First-principles data

| Formula | Space group | Method | Bulk modulus [GPa] |
|---|---|---|---|
| AlIn3S6 | R3 | DFT (PBEsol) | 84 |
| GaAl4N5 | Imm2 | MACE-MPA-0 (machine-learned potential) | 192 |
| AgSe3 | #229 | PET-OMAD-S (machine-learned potential) | 71 |
| Cd2GeSiO6 | R3 | MACE-MPA-0 (machine-learned potential) | 152 |
| CoAuSi4 | #166 | PET-OMat-S (machine-learned potential) | 135 |
| Li2Ga2TeSe3 | #42 | PET-OMat-S (machine-learned potential) | 35 |
| HfAl4NbC6 | #12 | MACE-MPA-0 (machine-learned potential) | 171 |
| Mn2NiZn | #123 | PET-OMat-S (machine-learned potential) | 136 |
| Na4MoWO8 | F-43m | DFT (PBEsol) | 56 |
| TiTaSi2 | #187 | PET-OMAD-S (machine-learned potential) | 162 |
| Ti2NCl | #187 | DFT (PBE) | 138 |
| TaAsP | #12 | DFT (PBEsol) | 158 |